DFT results

DFT (r2SCAN) predicts that Sn substituting for Pb (8-fold site) in PbZrO3 (space group Pbam) (1 in 8) has a substitution energy of 0.33 eV. r2SCAN+rVV10 predicts that a bismuth atom occupying a molybdenum lattice site (next to 4 S and 2 Se) in Mo3Ta2S5Se5 (space group P1) (1 of 6 replaced) has a substitution energy of 4.66 eV. hybrid DFT (HSE06) predicts that a cobalt atom occupying a zirconium lattice site in AlB2-type ZrB2 (1 of 8 replaced) (remark: doubtful: it includes the strain energy of another functional's geometry) has a substitution energy of 4.34 eV. r2SCAN+SOC predicts that a zirconium atom occupying an yttrium lattice site in Y-Au-Zn compound YAu4Zn3 (space group R-3m) (1 of 4 replaced) (remark: doubtful: it includes the strain energy of another functional's geometry) has a substitution energy of 1.11 eV. optB88-vdW gives a sulfur atom occupying a nitrogen lattice site in InTi4GeN2 (space group P-6m2) (1 of 8 replaced) (remark: doubtful: it includes the strain energy of another functional's geometry) a substitution energy of 2.17 eV. DFT-LDA predicts that a germanium atom occupying a phosphorus lattice site (next to 2 Al and 2 B) in ordered Ga0.5Al1.5BP3 (space group C2) (1 of 18 replaced) (remark: doubtful: it includes the strain energy of another functional's geometry) has a substitution energy of 1.65 eV. DFT (PBEsol) gives Ge substituting for P (8-fold site) in Sr3Cd2P4 (space group C2/m) (1 in 16) a substitution energy of 0.93 eV. PET-MAD-S 1.6 (machine-learned potential) predicts that a bismuth atom occupying a tellurium lattice site in ordered SnS1.5Te0.5 (space group P3m1) (1 of 4 replaced) (remark: doubtful: it includes the strain energy of another functional's geometry) has a substitution energy of 0.26 eV.